Computed values

1. orthorhombic In3Au2PtSc2Y (Amm2, no. 38): r2SCAN mean Bader basin volume V_Bader of Y 15.3 Å^3, mean Bader basin volume V_Bader of Sc 12.1 Å^3, mean Bader basin volume V_Bader of Pt 25.3 Å^3, mean Bader basin volume V_Bader of Au 29.6 Å^3, mean Bader basin volume V_Bader of In 21.5 Å^3
2. tetragonal GaPd4Sc3 (P4/mmm, no. 123): r2SCAN mean Bader basin volume V_Bader of Sc 10.5 Å^3, mean Bader basin volume V_Bader of Pd 22.2 Å^3, mean Bader basin volume V_Bader of Ga 15.3 Å^3
3. Ni9Zn2Ga (P4/mmm): r2SCAN mean Bader basin volume V_Bader of Ni 11.2 Å^3, mean Bader basin volume V_Bader of Zn 10.4 Å^3, mean Bader basin volume V_Bader of Ga 10.9 Å^3
4. tetragonal InAuNi2 (I-4m2, no. 119): r2SCAN mean Bader basin volume V_Bader of Ni 12.3 Å^3, mean Bader basin volume V_Bader of Au 18.9 Å^3, mean Bader basin volume V_Bader of In 14.4 Å^3